Calculated properties

Calculations on a neutral Ni-on-Co antisite defect (NiCo) in hexagonal CoNi3 (P-6m2, no. 187) (36-atom cell) with r2SCAN+rVV10 yield a density of states within about 0.4 eV of the Fermi level of 1.192 states/eV per atom, a spin polarisation near the Fermi level of -74.00 %, a net spin moment of the cell of 34.05 μB and a largest spin moment on one atom of 1.975 μB.

With HSE06+D3(BJ), we obtain for monoclinic WReS2Te2 (Cm, no. 8) a volume of 19.9 Å³/atom.

With HSE06, we obtain for Cs2MnI6 (Fm-3m) (remark: doubtful: the cell isn't fully relaxed) a formation energy of -1.06 eV/atom.

With PBEsol, we obtain for orthorhombic Sc2WBiO8 (Cmmm, no. 65) (remark: without LO-TO splitting) a highest zone-center phonon frequency of 812 cm-1.

Calculations on the (101) surface of tetragonal SrCoZnP (P4/nmm, no. 129) (3.5 Å film) with r2SCAN (remark: doubtful) yield a surface energy of 0.96 J/m2.

With r2SCAN, we obtain for a neutral Ge-site vacancy (VGe) (next to 2 C) in monoclinic Ge2C (P21, no. 4) (24-atom cell) a density of states within about 0.4 eV of the Fermi level of 0.188 states/eV per atom.

Calculations on a Sc-on-Pt substitution (ScPt) in pyrite-type platinum dinitride (1 in 8) with SCAN+rVV10 (remark: doubtful: it includes the strain energy of another functional's geometry) yield a substitution energy of -2.20 eV.

Calculations on an Al-on-Mo substitution (AlMo) (6-fold site) in tetragonal Mo3B2 (P4/mbm, no. 127) (1 in 18) with MACE-MPA-0 (machine-learned potential) yield a substitution energy of 0.55 eV.

With vdW-DF2, we obtain for the (110) surface of orthorhombic sodium aluminum tetrafluoride (Cmcm, no. 63) (7.1 Å film) a calculated band gap of 6.09 eV.

Calculations on a neutral Hf-on-Pb antisite defect (HfPb) in monoclinic Tl2PbHfS4 (C2/c, no. 15) (32-atom cell) with sX-LDA (remark: doubtful: the moment doesn't fit the electron count, so bands are partly filled on this k-mesh) yield a calculated widest gap near the Fermi level of 0.796 eV, a calculated gap between filled and empty levels of 0.000 eV, a net spin moment of the cell of 1.036 μB and a largest spin moment on one atom of 0.407 μB.

With HSE06, we obtain for Mg2Sc2Zr (I4/mmm) (remark: doubtful: it includes the strain energy of another functional's geometry) a formation energy of -0.06 eV/atom.

With AM05, we obtain for the (010) surface of Sr6N2OF3 (C2/m) (11.1 Å film) a work function of 1.05 eV.

Calculations on Fe substituting for Ti (site 4 of 7) in HfTi7C4N4 (R3m) (14.3% Fe) with PBEsol yield a density of states within about 0.4 eV of the Fermi level of 0.393 states/eV per atom, a spin polarisation near the Fermi level of -14.78 %, a net spin moment of the cell of 0.445 μB and a largest spin moment on one atom of 0.389 μB.

Calculations on orthorhombic SnSeTe (Pnma, no. 62) with MACE-MPA-0 (machine-learned potential) yield a volume of 34.7 Å³/atom.

With PBEsol, we obtain for a Mn-on-Au substitution (MnAu) in hexagonal NbAu2 (P6/mmm, no. 191) (1 in 18) a density of states within about 0.4 eV of the Fermi level of 0.451 states/eV per atom, a spin polarisation near the Fermi level of -26.55 % and a largest spin moment on one atom of 3.141 μB.

With PBEsol, we obtain for orthorhombic Ir12NiRu3 (Immm, no. 71) a density of states within about 0.4 eV of the Fermi level of 0.980 states/eV per atom and an energy of mixing from Ir3Ni and Ir3Ru in the I4/mmm structure of 4.571 meV/atom.

With r2SCAN, we obtain for Rh4Ni3Ge (I4/mmm) (remark: doubtful) a bulk modulus of 223 GPa.

Calculations on orthorhombic Ta6CuPd3 (Amm2, no. 38) with PET-MAD-S 1.6 (machine-learned potential) yield a volume of 16.4 Å³/atom.

Calculations on trigonal RbIrPoO6 (P312, no. 149) with HSE06 yield a largest spin moment on one atom of 1.119 μB.

With vdW-DF3-opt1, we obtain for MoNi2 (I4/mmm) (remark: without LO-TO splitting) a highest zone-center phonon frequency of 269 cm-1.

With WC, we obtain for the (10-10) surface of trigonal MgSc2Pd3 (P-3m1, no. 164) (7.9 Å film) a work function of 3.19 eV.

With PBEsol, we obtain for a neutral interstitial Cu atom (Cu_i) in monoclinic SnSi3 (Cm, no. 8) (40-atom cell, Sn-rich) (remark: doubtful) a formation energy of 0.90 eV.

With r2SCAN+SOC, we obtain for a Ga-on-B substitution (GaB) in trigonal Mg2B (P-3m1, no. 164) (1 in 18) a density of states within about 0.4 eV of the Fermi level of 0.291 states/eV per atom.

With r2SCAN, we obtain for a (11-20) film of Sc2SiS (about 7 Å thick ({110} on the underlying cubic axes)) a work function of 4.01 eV.

Calculations on tetragonal NbNi2Si2 (I4/mmm, no. 139) with PET-OMat-S (machine-learned potential) yield a formation energy of -0.59 eV/atom.

With TM, we obtain for C14 Be2W a density of states within about 0.4 eV of the Fermi level of 0.239 states/eV per atom.

With HSE06, we obtain for an Au-on-Pt substitution (AuPt) in orthorhombic MoPtNi2 (Pnma, no. 62) (1 in 8) a density of states within about 0.4 eV of the Fermi level of 0.511 states/eV per atom.

With HSE06, we obtain for the (010) surface of ZrPt4Pd (Cmcm) (17.8 Å film) a work function of 4.63 eV.

Calculations on orthorhombic hafnium germanate (Cmmm, no. 65) with r2SCAN yield a formation energy of -2.80 eV/atom.

With PBEsol, we obtain for orthorhombic Ir4SiGe (Pmn21, no. 31) a formation energy of -0.30 eV/atom.

With HSE06, we obtain for orthorhombic Li2MgI4 (Cmmm, no. 65) a calculated widest gap near the Fermi level of 4.330 eV and a calculated gap between filled and empty levels of 4.330 eV.

With r2SCAN+SOC, we obtain for a neutral Al-site vacancy (VAl) (next to 8 Rh) in orthorhombic Rh3CuAl4 (Pmmm, no. 47) (32-atom cell) a density of states within about 0.4 eV of the Fermi level of 0.365 states/eV per atom.